Simulation summary

Si0.5Ge0.5(100), with OH on each dimer's Si and H on its Ge, on alternate sides of the row, etch step (*Ge)2(*GeH)Si(OH) + H2O(g) → (*Ge)(*GeH)Si(OH)2 + *GeH (H2O breaking the Si-Ge back bond), at the Si that starts bonded to O at 1.66, Ge at 2.38, Ge at 2.39 and Ge at 2.46 Å, whose 2.39 Å bond breaks, 1.22 nm² cell by HSE06-D3(BJ)//r2SCAN+rVV10 with a ωB97M-V cluster correction (remark: not checked against measurements; one random arrangement of the alloy) -> adsorption energy E_ads before reaction (negative = exothermic) -0.61 eV, energy of reaction (infinitely separated reactants to product) -0.45 eV